{"formula": "Cu substituting for one Ti atom 2.2 Å below the (100) surface of TiN", "xc": "rev-vdW-DF2", "height of Cu above the clean surface's top atoms [Å]": -1.90, "displacement of Cu from the lattice site [Å]": 0.30, "distance from Cu to the nearest N [Å]": 2.09, "distance from Cu to the nearest Ti [Å]": 2.73, "Bader charge of Cu [e]": 0.66, "largest displacement of a host atom [Å]": 0.18}